Computed values

We ran DFT (LDA) on trigonal Ga$_5$B$_3$N$_7$P (P3m1) (remark: doubtful: it includes the strain energy of another functional's geometry) and found that its energy of formation is -0.58 eV/atom.
When orthorhombic Ti$_3$Ir$_2$PdGaAl$_2$ (Amm2) is calculated with DFT (PBEsol), the energy of formation is -0.80 eV/atom.